Calculated properties

Q: What does r2SCAN + T-matrix and Boltzmann transport give for the Co_i defect in 3C-SiC (charge +1, 2 unpaired electrons, no free-carrier scattering, 1e20 defects/cm³) (remark: this method missed its lab check on dopants that give free carriers; the defect's scattering is probably a little low; leaves out scattering by the defect's spin or reorientation; may not be converged in the phonon mesh)?
A: The lattice thermal conductivity κ_L at 200 K is 283 W/(m·K), the lattice thermal conductivity κ_L at 400 K is 165 W/(m·K) and the lattice thermal conductivity κ_L at 600 K is 119 W/(m·K).

Task: estimate the PBEsol at r2SCAN's lattice result for N on O's site next to Y on Zr's site in HfZrO4 [Pc] (polar orthorhombic phase, Hf and Zr in alternate (001) planes, charge +2, at a 3-fold site of O, C1 symmetry) (remark: the structure may be metastable in r2SCAN).
Answer: average N–O bond length over 2 bonds to the defect N 1.460 Å

Q: What does ωB97X-D3(BJ) give for gaseous Rh(SiHCl2)(cod) (cod: 1,5-cyclooctadiene)?
A: The permanent electric dipole moment (μ) is 3.97 D.

Task: estimate the TASK result for a vacancy on the Ga site near the interface of Al2SiO5 and GaN (0001) (6.1 Å into the GaN from interface 1, the Ga face, (0001), of GaN against Al2SiO5, at a site bonded to 4 N) (remark: one site in one model; the defect moves or rebonds away from this site; not converged with the cell's size; a broken-symmetry spin state; the same calculation in HSE06 missed its lab check).
Answer: U_eff = E(q+1) + E(q−1) − 2E(q) at q = +2 0.08 eV

Q: What does r2SCAN on HSE06 geometries give for the Mg_Zr-Si_Zr associate in monoclinic ZrO2 [#14] (charge -1, spin 1/2, about C1 symmetry, nucleus: O with 3 Zr at 2.06 to 2.18 Å, 2.51 Å from the atom with the most spin) (remark: this charge is never the stable one)?
A: The local spin population from Voronoi analysis is 0.101 electrons.

Task: estimate the r2SCAN+rVV10 result for ZrCl4 adsorbed on bare Nb(110) (coverage 0.81 per nm², intact) (remark: this method missed its lab check; partly dissociated, with a bond stretched by over 18%).
Answer: binding energy to the surface (negative if bound) -4.13 eV

Task: estimate the r2SCAN+rVV10 result for wurtzite AlN doped with Si (6.25% of cation sites), charge-compensated by cation vacancies (2.08% of cation sites) ((0001) film at +2% biaxial strain, one quasi-random Al44Si3N48 cell, lowest unconstrained path found for polarization reversal in 48 formula units).
Answer: transition-state volume per cation 21.35 Å³, axial ratio c/a at the transition state 1.567 and computed band gap E_g (at the transition state) 3.21 eV

Task: estimate the r2SCAN+rVV10 result for the etch step *AlCl + HCl(g) → *AlCl-Cl + H (on 1 Cl) (HCl splitting its H-Cl bond; once the site has reacted with 1 HCl) on bare amorphous Al2O3 (at a site with one Al that starts bonded to O at 1.71, O at 1.79, O at 1.82 and Cl at 2.11 Å, 1.11 nm² cell) (remark: not checked against measurements; one patch of a glass that a learned potential made; other bonds change too).
Answer: energy change for the same dissociation from isolated reactants to the lowest-energy product found, in any bonding arrangement -0.98 eV

Task: estimate the B2GP-PLYP-D3(BJ)//ωB97X-D3(BJ) result for the gas-phase ion-pair formation e⁻ + CoCp(py) → CoCp⁻ + pyridine⁺ + e⁻ (py: pyridine) (remark: not checked against measurements; a structure keeps a stray imaginary mode).
Answer: E_th (thermochemical, 0 K) 9.94 eV

Task: estimate the binary-encounter-Bethe (BEB) theory on Hartree-Fock orbitals with an ωB97M-V threshold result for gaseous AsH(NEtMe)2 (name: bis(ethylmethylamino)arsine) (remark: this method missed its lab check).
Answer: maximum total electron-impact ionization cross section 24.6 Å²

Q: What does r2SCAN meta-GGA give for an O atom (bonded to 2 In and 1 Ga; 3.76 Å from the defect) at interstitial H (charge -1; as H on metal; nearest metals Ga at 1.8 Å, In at 2.1 Å, In at 2.4 Å, In at 3.3 Å and Ga at 3.5 Å) in a-InGaO (In:Ga = 1:2) (remark: such values missed their lab check; a learned potential made the glass; usually not the lowest form at this charge; includes a lasting rearrangement of the glass)?
A: The ¹⁷O quadrupolar coupling constant C_Q is 5.18 MHz and the η_Q is 0.37.

Q: What does r2SCAN meta-GGA give for the recoil ejection of F from the surface of F-modified Al(110) (26.7 F nm⁻² added to the bare surface) (kick along the outward normal to the F atom, which has 2 F-Al bonds to the surface and is outermost, 0.90 nm² cell at 0 K)?
A: The average F-Al bond length to the surface before the kick is 1.82 Å, the net atomic charge from Bader analysis of the F atom about to be kicked is -0.87 e and the average Bader charge on the bonded Al neighbours prior to recoil is 2.56 e.

Q: What does DFT (PBEsol) give for a lone Nb adatom at a square-microfaceted A step on Pd(111) (remark: the same calculation in r2SCAN+rVV10 missed its lab check on metal adatoms; the adatom is metastable, as it's lower once it enters or rearranges the surface)?
A: The ΔE_ads at the bottom of the step, from the free atom (negative for exothermic adsorption) is -8.542 eV.

Task: estimate the RPBE//rev-vdW-DF2 result for the reaction Al(CH3CH(CH2)CH3)2(CH3)* → Al(CH3CH(CH2)CH3)(CH3)* + CH3CH(CH2)CH3* on Al-terminated D023-ZrAl3(110) (remark: this method puts whole depositions too far uphill).
Answer: reaction energy for separately adsorbed reactants and products -0.33 eV

Task: estimate the ωB97X-D3(BJ) result for the gas-phase reaction Mo((CH3)3CN)2(N(CH3)2)2 + SiH3OH → Mo((CH3)3CN)2(N(CH3)2)(OSiH3) + HN(CH3)2 (second reactant: a molecular model of a lone silanol, in its smallest model; surface modeled: silica).
Answer: ΔS‡ (298 K, 1 bar, singlet path, vs. separated reactants) -206.3 J/(mol K) and zero-point energy correction to the activation enthalpy from separated reactants (singlet pathway) 1.1 kJ/mol

Task: estimate the r2SCAN meta-GGA result for the recoil ejection of Al(OH2) from the surface of AlN(0001) with 0.75 ML OH and 0.25 ML H2O on top Al sites (kick along the outward normal to the group Al(OH2) as a whole, which has 3 Al-N bonds to the surface and whose Al lies 2.36 Å below the highest atom, 1.00 nm² cell at 0 K) (remark: not checked against measurements).
Answer: rigid separation energy of neutral Al(OH2) from the surface (no atoms relaxed) 15.00 eV

Q: What does HSE06 (partly with r2SCAN force constants) + T-matrix and Boltzmann transport give for the Ba_Si defect in Si-I (charge +1, 1 unpaired electron, Ba relaxed off the site, no free-carrier scattering) (remark: the same calculation in r2SCAN missed its lab check on dopants that give free carriers; leaves out scattering by the defect's spin or reorientation; from a small supercell, whose images affect the defect strongly; rough, as an atom is too loosely held to be harmonic)?
A: The lattice thermal conductivity κ_L (300 K, 1e17 defects/cm³) is 170 W/(m·K), the κ_ph (T = 300 K, n_def = 1 × 10¹⁸ cm⁻³) is 153 W/(m·K), the phonon thermal conductivity at 300 K and a defect density of 1 × 10¹⁹ cm⁻³ is 105 W/(m·K) and the lattice heat conductivity for 1 × 10²⁰ defects per cubic centimetre at 300 K is 37.2 W/(m·K).

Q: What does PBEsol ΔSCF on HSE06 geometries give for an In atom (bonded to 5 O at 2.05 to 2.32 Å and 1 H at 2.13 Å; bonded to the added H; 3.3 Å into the amorphous In3GaZn2O8 from the interface) at an O vacancy with added 2 H (charge +2; 1.3 Å into the amorphous In3GaZn2O8 from the interface) in a stack of amorphous In3GaZn2O8 with an amorphous HfO2 overlayer (remark: atoms' shifts narrowly missed their lab check; one small model of the interface)?
A: The core-level shift (CLS) of In 3d from its mean binding energy inside the pristine (defect-free) amorphous In3GaZn2O8 is 0.48 eV, the In 3d ΔBE (initial-state part, ref. mean BE inside a-In3GaZn2O8 without the defect) is 0.54 eV and the final-state relaxation component of the indium 3d photoemission shift from the average line inside the amorphous In3GaZn2O8 before the defect is introduced is -0.06 eV.

Q: What does transition-state theory on PBEsol give for a single Mo adatom at a close-packed step of V(110) (remark: the same calculation in r2SCAN+rVV10 missed its lab check on barriers; the adatom is metastable, as it's lower once it enters or rearranges the surface; the prefactor is assumed, and may be tenfold off; only a scale, as the barrier is under 3 kT)?
A: The k_ex,down per path (T = 25 °C) is 1.3e+11 s⁻¹, the k_ex,down per path (T = 100 °C) is 2.2e+11 s⁻¹, the k_ex,down per path (T = 250 °C) is 4.1e+11 s⁻¹ and the k_ex,down per path (T = 400 °C) is 5.8e+11 s⁻¹.

Q: What does r2SCAN ΔSCF on r2SCAN+rVV10 geometries give for a surface N atom (bonded to 2 Si, and to Si of the adsorbate; level with the adsorbate-free surface's top heavy atom) beside reacted SiH2Cl2 (split into ClH2Si (on N) and Cl (on Si)) on clean β-Si3N4(10-10) surface (coverage 0.76 per nm²) (remark: its lab check passed, but had no case like this; other products may be lower)?
A: The N 1s core-level binding energy (CLBE, from the surface's pre-adsorption vacuum level, aligned to one measured peak) is 403.17 eV, the XPS chemical shift of N 1s from the substrate component is -0.34 eV, the N 1s CLS in the initial-state approximation, relative to the substrate peak is -0.48 eV and the core-hole screening contribution to the N 1s BE shift relative to the substrate signal is 0.14 eV.

Task: estimate the r2SCAN on r2SCAN+rVV10 geometries result for an F atom (in ClF; bonded to Cl) of reacted ClF3 (split into ClF (on Pt) and 2 × F (on Pt)) on adsorbate-free Pt(111) (coverage 0.94 per nm²) (remark: other products may be lower).
Answer: ground-state partial charge on F from Bader analysis -0.43 e, QTAIM charge of F in the presence of the core hole, including the hole's charge 0.04 e and change in adsorbate Bader electron population from the ground state to the core-hole state (overestimates electron transfer) 0.82

Q: What does DFT (PBEsol) give for a 2-atom Rh cluster on θ-TaN(0001), with a full layer of NH in the places of the next N (lowest flat-lying form) (remark: an idealized termination; the flat form isn't level)?
A: The total Bader charge of the cluster is 0.26 e and the energy to detach the cluster from the support with its shape held frozen (positive if bound) is 2.57 eV.

Task: estimate the r2SCAN+rVV10 result for Y/F co-substituted polar orthorhombic Hf0.5Zr0.5O2, Y at 12.5% of the cation sublattice and F at 6.25% of the anion sublattice (stress-free, one quasi-random Hf14Zr14Y4O60F4 cell, uniform polarization reversal with the polar and spacer layers swapping roles).
Answer: transition-state volume per cation 34.54 Å³ and computed band gap E_g (at the transition state) 4.50 eV

Task: estimate the DD-PBE0 on HSE06 geometries result for the Mg_Ga-F_i associate in wurtzite GaN (charge -1, spin 1/2, about Cs symmetry, nucleus: Mg with 1 F at 1.85 Å and 3 N at 2.00 to 2.04 Å, part of the defect, 2.88 Å from the atom with the most spin) (remark: the isotropic part lacks core polarization).
Answer: ²⁵Mg isotropic hyperfine coupling constant 1.26 MHz and ²⁵Mg axial hyperfine parameter b (A∥ = a + 2b) -0.21 MHz

Q: What does LAK on r2SCAN geometries give for an In atom (bonded to 5 O; 2.72 Å from the defect) at interstitial H (charge +1; as a hydroxyl; nearest metals Zn at 2.4 Å, Zn at 2.5 Å, Zn at 2.5 Å, In at 2.6 Å and In at 2.7 Å) in amorphous In-Ga-Zn oxide (In:Ga:Zn = 5:1:3) (remark: such values missed their lab check, which had only other elements; a learned potential made the glass; the structure isn't a minimum in HSE06; includes a lasting rearrangement of the glass)?
A: The indium-115 quadrupolar coupling C_Q is -208 MHz.

Task: estimate the optB88-vdW//rev-vdW-DF2 result for CHNH2* → CHNH* + H* on Al/Ru-terminated RuAl(110) (remark: the same calculation in rev-vdW-DF2 missed its lab check).
Answer: transition-state energy relative to the adsorbed reactant 1.01 eV

Task: estimate the HSE06 hybrid DFT result for Re on Al's site in InAl3As4 [P-43m] (an ordered alloy).
Answer: shortest Re–As bond length, q = +2 2.40 Å, Re displacement from the ideal lattice site, charge state +2 0.02 Å, shortest Re–As bond length, q = +1 2.41 Å, Re displacement from the ideal lattice site, charge state +1 0.01 Å, shortest Re–As bond length, q = 0 2.41 Å and Re displacement from the ideal lattice site, charge state 0 0.01 Å

Q: What does LAK on r2SCAN geometries give for a Ga atom (bonded to 4 O; 2.88 Å from the defect) at an O vacancy (charge 0; the missing O was bonded to 2 Ga and 1 Zn; nearest metals Ga at 1.5 Å, Ga at 1.5 Å, Zn at 2.0 Å, Ga at 2.9 Å and Zn at 3.5 Å) in In-Ga-Zn oxide (amorphous, 1:3:2 metal atomic ratio) (remark: such values missed their lab check; a learned potential made the glass)?
A: The C_Q (e²qQ/h) of ⁷¹Ga is 23.7 MHz.

Q: What does r2SCAN+rVV10 on r2SCAN geometries give for interstitially incorporated Sr in amorphous Ta2O5 (charge +2, mean over cells) (remark: not checked against measurements; a learned potential made the glass; a lower path may be missing)?
A: The activation barrier for moving 10 Å from the ground-state site is 3.02 eV.

Q: What does r2SCAN+rVV10//rev-vdW-DF2 give for the reaction HCO* → CO* + H* on Hf/N-terminated HfN(100) (remark: not checked against measurements)?
A: The reaction energy for separately adsorbed reactants and products is 0.34 eV.

Q: What does optB88-vdW//rev-vdW-DF2 give for the reaction Rh(EtCp)(chd)* → Rh(EtCp)* + chd* on Rh(111) precovered with 7.6 O per nm² (1.57 nm² cell, chd: 1,3-cyclohexadiene) (remark: the same calculation in rev-vdW-DF2 missed its lab check on clean surfaces' barriers; the layer has a lower arrangement that the search missed; counts from the reactant's rearranged layer; the top may be too high, as its layer is in a higher form than the reactant's; the search may have missed a lower arrangement of the layer; DFT didn't follow the whole path; it binds differently on the clean surface)?
A: The transition-state energy relative to that on the clean surface, both referenced to the gas phase is -1.25 eV.

Task: estimate the ωB97M-V/SMD//B3LYP-D4 result for the aqueous cleavage of the Si-N bond of Si(NH2)F2-N(SiH3)2 (a cluster model of silicon nitride) by OH⁻ with N(CH3)4⁺ (3 further explicit waters, etchant at 1 mol/L, its parts already together, associative path) (remark: this method missed its lab check; ωB97M-V's Si-N barriers are far below those from measured etch rates).
Answer: contribution of the gas-phase electronic energy to Δ‡G at T = 25 °C 127.6 kJ/mol, solvation part of ΔG_act (continuum model, T = 25 °C) -59.4 kJ/mol, ΔZPVE term in ΔG‡ (25 °C) -3.6 kJ/mol, thermal enthalpy contribution to ΔG‡ at 25 °C -1.2 kJ/mol and contribution of the entropy of activation to ΔG‡ at 25 °C (−TΔS‡) 1.7 kJ/mol